Calculations on TaTiIr2Rh2Zn2 (P-4m2) ((2,2) superlattice) with DFT-PBEsol yield a formation energy of -0.65 eV/atom.
With DFT-PBEsol, we obtain for RuWCo2 (Pmm2) ((1,1) superlattice) a density of 13.72 g/cm³, a mean distance to the nearest neighbour of 2.519 Å, a lattice constant a of 2.628 Å, a lattice constant b of 4.139 Å, a lattice constant c of 4.482 Å and a mean distance from Ru to its 12 nearest neighbours of 2.586 Å.
With DFT-HSE06, we obtain for RbTlK2Cd2O4 (P4mm) ((2,2) superlattice) a formation energy of -0.90 eV/atom.
Calculations on YbPtPb2 (P4/mmm) with MACE-MPA-0 (machine-learned potential) yield a bulk modulus of 55 GPa.